First-principles data

r2SCAN+rVV10 predicts that Ba$_3$Pd$_2$P$_2$ (Immm) has a resistivity times mean free path along worst axis of 315 ×10⁻¹⁶ Ω m².

HSE06 predicts that K$_3$PbCu$_2$F$_9$ (P$\bar{3}$m1) has a calculated band gap of 2.66 eV.

r2SCAN gives Ta$_2$PdPt (Cmmm) a plasma frequency of 6.19 eV, a rms Fermi velocity of 6.14 ×10⁵ m/s, a resistivity times mean free path of 8.31 ×10⁻¹⁶ Ω m², a lowest plasma frequency of 6.14 eV, a highest plasma frequency of 6.29 eV and a resistivity times mean free path along best axis of 8.06 ×10⁻¹⁶ Ω m².

r2SCAN+rVV10 gives CsK3Cu2P2 (Pm) a mean Bader basin volume (Cs) of 35.3 Å³, a mean Bader basin volume (K) of 22.1 Å³, a mean Bader basin volume (Cu) of 21.4 Å³ and a mean Bader basin volume (P) of 36.5 Å³.

r2SCAN predicts that ErH3 (Fm-3m) has a volume of 8.1 Å³/atom.

r2SCAN gives CaCo$_4$Sn$_2$Ge$_4$ (I$\bar{4}$2m) a quadrupole coupling size (Co) of 29.4 MHz, a highest NQR line (Co) of 5.76 MHz, a field gradient Vzz (Sn) of 24.5 ×10²¹ V/m², a field gradient's asymmetry (Sn) of 0.28, a field gradient Vzz (Ge) of -16.8 ×10²¹ V/m² and a field gradient's asymmetry (Ge) of 0.16.

r2SCAN predicts that VCrRhIr (Pmmm) has a bulk modulus of 241 GPa.

r2SCAN+U gives CaV(CO$_3$)$_2$ (R$\bar{3}$) an electron effective mass of 2.50 m_e.